[GGA-PBEsol] NaLiLa2Sn4O12 in Pm, no. 6: orientationally averaged effective hole mass (harmonic average) = 2.569 m₀
[GGA-PBE] anatase-type SnO2, with the lattice vectors of ZrO2: orientationally averaged effective hole mass (harmonic average) = 5.260 m₀
[LDA] Cs6OI4 in R-3c, no. 167 (remark: doubtful): orientationally averaged effective hole mass (harmonic average) = 8.890 m₀
[LDA] TiOF2 in P4/mmm, no. 123, P = 6 GPa: orientationally averaged effective hole mass (harmonic average) = 0.545 m₀
[GGA-PBE] Al4NPAs2 in I-4 (remark: doubtful): orientationally averaged effective hole mass (harmonic average) = 1.086 m₀
[LDA] CuBiSbCl in P3m1, no. 156, P = 2 GPa (remark: doubtful): orientationally averaged effective hole mass (harmonic average) = 0.188 m₀
[LDA] As2S2Te in I41md, no. 109 (remark: doubtful: it relaxed to a cell whose proportions differ from the given one's by over 8%): orientationally averaged effective hole mass (harmonic average) = 0.442 m₀
[r²SCAN+rVV10] MoW3S2Se6, sheet: orientationally averaged effective hole mass (harmonic average) = 0.471 m₀
[GGA-PBEsol] La3Ti2N3O4 in I-4m2, -0.5% uniaxial strain along [001]: orientationally averaged effective hole mass (harmonic average) = 0.554 m₀, elastic strain energy = 0.244 meV/atom, uniaxial stress (tension positive) = -1.083 GPa
[GGA-PBEsol] Zn2Sn3O8 in C2/m, no. 12, P = 3 GPa (remark: doubtful): orientationally averaged effective hole mass (harmonic average) = 2.461 m₀
[GGA-PBEsol] ordered Ga0.75Al0.25N in P3m1, no. 156, -0.5% isotropic strain within the (10-10) plane: orientationally averaged effective hole mass (harmonic average) = 0.559 m₀, elastic strain energy = 0.696 meV/atom, mean biaxial stress (tension positive) = -1.968 GPa
[r²SCAN] PbZrO3 in Amm2, no. 38, ε_biax = +1.6% in the (001) plane, all other strains zero: orientationally averaged effective hole mass (harmonic average) = 0.650 m₀, mean biaxial stress (tension positive) = 5.244 GPa